Within SevenNet-0 (machine-learned potential), MgCuAgGeO4 (I-4) (remark: doubtful: the cell and its end members may not have kept one structure) is found to have an energy of mixing ΔE_mix (reference states: MgAg2GeO4 and MgCu2GeO4, both in space group I-4) of 4.947 meV atom⁻¹. The (010) face of Na2PtS2 (Immm) (13.2 Å thick film) was studied in r2SCAN, where its surface energy σ equals 0.44 J/m^2. Within PBEsol, Nb-site Ta (TaNb) (3-fold site) in Nb2CuCS2 (P3m1) (1 of 8 replaced) is found to have an average DOS within approximately ±0.4 eV of the Fermi level of 0.279 states/eV per atom. Within r2SCAN, SrAlInGe2O8 (P3) is found to have an average volume per atom of 15.7 Å3/atom. Within HSE06, the (10-10) face of CoNi2Ga6 (P-3m1) (6.9 Å thick film) (remark: doubtful: it includes the strain energy of another functional's geometry) is found to have a surface energy σ of 1.45 J/m^2. The (100) face of Ca2Rh2Zn (C2/c) (14.1 Å thick film) was studied in vdW-DF3-opt2, where its vacuum work function equals 3.36 eV. Within PBEsol, the (001) face of Hf2Nb2C3 (C2/m) (5.3 Å thick film) is found to have an average DOS within approximately ±0.2 eV of the Fermi level of 0.758 states/eV per atom. Within TASK, the (110) face of ScCo (Pm-3m) (13.0 Å thick film) is found to have a magnetic moment of 0.10 μ_B/atom. The (101) face of Ca3Ga2O6 (I4/mmm) (7.4 Å thick film) was studied in r2SCAN+D3(BJ)-ATM, where its surface energy σ equals 1.02 J/m^2. Within BLYP+D3, Mg2Cd2SeTe3 (Pm) is found to have an average volume per atom of 32.8 Å3/atom. Within r2SCAN, the (010) surface of CuVO3 (Cm) (7.8 Å film) is found to have a magnetic moment of 0.10 μ_B/atom. A neutral missing Te atom (VTe) (site 2 of 3) in Zn4STe3 (P1) (32-atom simulation cell, with respect to the elemental phases) was studied in PBEsol, where its formation enthalpy equals 3.02 eV.